[HSE06 at r2SCAN's lattice] hafnium zirconate (Pc, monoclinic), Sr-on-Hf substitution adjacent to a N-on-O substitution (SrHf–NO), orthorhombic (polar), (001) planes occupied alternately by Hf and Zr, defect charge +2, O site with CN = 3, C1 local symmetry: mean distance from N to 2 O neighbours (for the defect's N) = 1.330 Å